W (110), bare, MoCl5 adsorbed on a full inhibitor layer of 1-hexyne (bound by BuCCH → C6H9* + ½ H2; 5.4 per nm²), less one molecule per cell,, lateral cell area 1.48 nm², under 10 Pa of gas by transition-state theory on r2SCAN+rVV10 (remark: not checked against measurements; the adsorbed precursor is ionized, so this holds only at about one per cell; with estimated vibrations) → log10 of the equilibrium fractional coverage by the intact molecule, ignoring reactions (400 °C) -3.9
methylated amorphous SiO2 (a model of SiOCH), with 2.8 Si-CH3 and 1.4 OH per nm², carrying the product of O-H* + Ru(PhEt)(Et-chd) → O-Ru(PhEt)(Et-chd·H)*, H2 adsorbed, lateral cell area 1.45 nm², under 10 Pa of gas by transition-state theory on ωB97M-V//r2SCAN+rVV10 (remark: not checked against measurements; one patch of a glass that a learned potential made; the slab may have a lower form) → log10 of the equilibrium fractional coverage by the intact molecule, ignoring reactions (250 °C) -6.7
Ru (0001), bare, tetrakis(dimethylamido)hafnium adsorbed on a full inhibitor layer of isopropanol (bound by iPrOH → C3H7O* + ½ H2; 3.8 per nm²), lateral cell area 1.57 nm², under 10 Pa of gas by transition-state theory on r2SCAN+rVV10 (remark: not checked against measurements; with estimated vibrations) → log10 of the equilibrium fractional coverage by the intact molecule, ignoring reactions (250 °C) -10.0